Computed values

1. SrBiTe2F, sheet: DFT (r2SCAN) (remark: doubtful: the k-mesh, or the interpolation on it, may be too coarse) electron affinity 4.47 eV
2. YSc2InN4 (I4/mmm), (100) facet, 11.6 Å slab: RPBE electron affinity 2.38 eV
3. InBP2 (R3m), Pb replacing In, 1/7 substitution: DFT-LDA (remark: doubtful: it includes the strain energy of another functional's geometry) substitution energy 1.56 eV
4. SrCa5 (C2/m): DFT (PBE) volume 44.1 Å³/atom
5. Ge4Si3C (P3m1), (11-20) facet, 7.6 Å slab: PET-OMAD-S (machine-learned potential) surface energy 0.91 J/m2
6. RuAl2 (I4/mmm), (110) facet, 8.9 Å slab: PET-MAD-S 1.6 (machine-learned potential) surface energy 1.91 J/m2
7. Ti3Se2Te4 (P3m1), S replacing Se (site 1 of 2), 1/8 substitution: optB88-vdW density of states within about 0.4 eV of the Fermi level 0.448 states/eV per atom
8. SnPtSe4 (C2/m), two-dimensional structure, N = 2 layers: DFT-LDA hole mass (harmonic mean over directions) 0.416 m_e
9. hafnium metal, (11-20)-oriented slab, thickness ~10 Å, Nb replacing the outermost Hf atoms: DFT (PBE) work function 3.90 eV
10. NbWS2Se2 (P-6m2), Sb replacing S, 1/8 substitution: r2SCAN+D3(BJ) density of states within about 0.4 eV of the Fermi level 0.377 states/eV per atom
11. H5As3O10 (P-1), sheet, 2 layers: r2SCAN+D4 electron affinity 4.03 eV
12. AuCuSnBi (P3m1): DFT (r2SCAN) lattice constant a 4.388 Å, lattice constant c 5.335 Å, density 10.98 g/cm³, mean distance to the nearest neighbour 2.707 Å, shortest distance between two atoms 2.602 Å
13. rock-salt PbSe (Fm-3m), Cl substituting for Se, 1 in 16: DFT (PBE) calculated widest gap near the Fermi level 0.233 eV, calculated gap between filled and empty levels 0.000 eV; vs expt.: undoped PbSe (Fm-3m): band gap = 0.28 eV (300 K)
14. divanadium hydride (I4_1/amd), N replacing H, 12.5% N substitution: DFT (r2SCAN) lattice constant a 5.882 Å, lattice constant c 6.695 Å, mean distance from the doped site to its 2 nearest neighbours 1.907 Å, change in volume per atom 1.386 %
15. NbCd3 (Pm-3m), (111) facet, 9.8 Å slab: DFT (PBEsol) work function 4.17 eV
16. VNbO4 (I-4m2), (100) facet, 3.9 Å slab: LDA+U electron affinity 5.19 eV
17. SnSi4GeC4 (Cm): DFT (PBE) volume 13.3 Å³/atom
18. ZrSiC2 (P6_3mc): PET-MAD-S 1.6 (machine-learned potential) shear modulus (Hill average) 68.46 GPa, Young's modulus (Hill average) 179.3 GPa, elastic constant C11 270.9 GPa, elastic constant C12 80.90 GPa, elastic constant C13 93.04 GPa, elastic constant C33 347.9 GPa
19. osbornite (titanium(III) nitride): WC density of states within about 0.2 eV of the Fermi level 0.401 states/eV per atom, mean Fermi velocity 7.357 10⁵ m/s
20. vacancy-ordered double perovskite Cs2SnCl6 (Fm-3m), (111) surface, 11.9 Å film: HSE06@PBE ionization energy 7.86 eV
21. orthorhombic ZnSiN2 (Pna21), (010) surface, 9.5 Å film: RPBE ionization energy 5.94 eV
22. Ti2GeO6 (C222): DFT (r2SCAN) (remark: doubtful: the cell and its end members may not have kept one structure) energy of mixing from TiO2 and GeO2 in the P6222 structure -16.50 meV/atom
23. pyrite-type HAlO2: HSE06@PBE calculated band gap 7.29 eV
24. KYS2 (R-3m), (11-20) facet, 6.1 Å slab: HSE06@PBE electron affinity 1.91 eV